Simulation summary

Calculations on Ti5Pd6Sn (space group Immm) with r²SCAN yield a closest Ti–Pd contact distance of 2.69 angstrom and a closest Pd–Sn contact distance of 2.81 angstrom.